DFT results

Formula  Case  Theory  Remark  Result
Cl atom transfer from adsorbed SiCl3OH to the Si-terminated Mo3Si(110) surface, leaving SiCl2OH*  -  RPBE//rev-vdW-DF2  DFT didn't follow the whole path; the reactant is unbound in this method, so this means little  forward activation barrier from the adsorbed reactant 0.45 eV
reaction cyclo[CH(SiH)CHCHCHCH]* → (Cp)* + SiH* on Ni/Si-terminated NiSi(010) (axes b < a < c)  -  rev-vdW-DF2  this method missed its lab check  forward activation barrier from the adsorbed reactant 0.67 eV
chlorine abstraction from adsorbed Al(CH3CH(CH2)CH3)2Cl by the aluminum-terminated (110) face of gamma-TiAl to leave Al(CH3CH(CH2)CH3)2 and Cl on the surface  -  rev-vdW-DF2  this method missed its lab check  forward activation barrier from the adsorbed reactant 0.18 eV; saddle-point energy with respect to the gaseous reactant -1.35 eV
reaction Rh(C2H4)2(Cp)* → Rh(C2H4)2* + (Cp)* on Si-terminated MnP-type RhSi(011) (axes b < a < c)  -  r2SCAN+rVV10//rev-vdW-DF2  the same calculation in rev-vdW-DF2 missed its lab check; DFT didn't follow the whole path; the saddle is mainly another motion than the bond's breaking  forward activation barrier from the adsorbed reactant 0.65 eV; saddle-point energy with respect to the gaseous reactant -0.47 eV
reaction SiI2CH2CHCH2* → CH2CHCH2* + SiI2* on Si-terminated IrSi(011) (axes b < a < c)  -  r2SCAN+rVV10//rev-vdW-DF2  the same calculation in rev-vdW-DF2 missed its lab check  forward activation barrier from the adsorbed reactant 1.50 eV
surface reaction SiHCl_ads → SiH_ads + Cl_ads on single-crystal Ir(111)  -  rev-vdW-DF2  this method missed its lab check  forward activation barrier from the adsorbed reactant 0.15 eV
Pt(CH2CHCH2)* → Pt* + CH2CHCH2* on the Si-terminated PtSi(011) surface (b < a < c)  -  optB88-vdW//rev-vdW-DF2  the same calculation in rev-vdW-DF2 missed its lab check  forward activation barrier from the adsorbed reactant 0.52 eV
AlBrI* → AlBr* + I* on Al/Sc-terminated Al3Sc(111)  -  r2SCAN+rVV10//rev-vdW-DF2  the same calculation in rev-vdW-DF2 missed its lab check  forward activation barrier from the adsorbed reactant 0.05 eV
the reaction Ni(cyclo[C(CHCH3)CHCHCHCH])* → Ni* + cyclo[C(CHCH3)CHCHCHCH]* on Al/Ni-terminated NiAl(110) precovered with 2.1 I per nm²  0.94 nm² cell  RPBE//rev-vdW-DF2  only an estimate, as no saddle converged  forward activation barrier from the adsorbed reactant 2.04 eV; ETS − E(separately adsorbed products) 1.02 eV; transition-state energy relative to that on the clean surface, both referenced to the gas phase 0.43 eV
I loss from adsorbed SiI2N(C(CH3)(NCH(CH3)2))(CH(CH3)2) to give SiIN(C(CH3)(NCH(CH3)2))(CH(CH3)2)* and I* on the Si termination of CoSi2(111)  -  optB88-vdW//rev-vdW-DF2  the same calculation in rev-vdW-DF2 missed its lab check  forward activation barrier from the adsorbed reactant 0.09 eV
H atom transfer from adsorbed Ti(CH3) to the Al-terminated Al3Ti(110) surface, leaving Ti(CH2)*  -  r2SCAN+rVV10//rev-vdW-DF2  the same calculation in rev-vdW-DF2 missed its lab check; the barrier may be too low, as DFT didn't follow the whole path  forward activation barrier from the adsorbed reactant 1.03 eV
reaction Ti(N(CH3)2)2Cp(NH)* → Ti(HN(CH3)2)(N(CH3)2)CpN* on N/Ti-terminated TiN(100)  -  r2SCAN+rVV10//rev-vdW-DF2  the same calculation in rev-vdW-DF2 missed its lab check; a much lower path may exist  forward activation barrier from the adsorbed reactant 2.31 eV